SnSeS (C2/m)
functional: r2SCAN+rVV10
effective mass of electrons: 0.37 m₀

ordered Ge0.75Si0.25O2 (P3221)
functional: r2SCAN meta-GGA
effective mass of electrons: 0.47 m₀

Br6 Ga1 Na2 Pu1 (R3)
functional: r2SCAN+rVV10
effective mass of electrons: 37.00 m₀

Cs3ScF6 (P4/mnc)
functional: r2SCAN meta-GGA
effective mass of electrons: 0.49 m₀

C4 Cl3 N5 S3 (P21/m)
functional: r2SCAN+rVV10
effective mass of electrons: 3.30 m₀

Bi2 S4 Sn1 (C2/m)
functional: r2SCAN+rVV10
effective mass of electrons: 0.29 m₀

Br8 Co1 Fe2 (C2/m)
functional: r2SCAN+U+rVV10
effective mass of electrons: 17.00 m₀

LaAl3O6 (C2/c)
functional: r2SCAN meta-GGA
effective mass of electrons: 0.49 m₀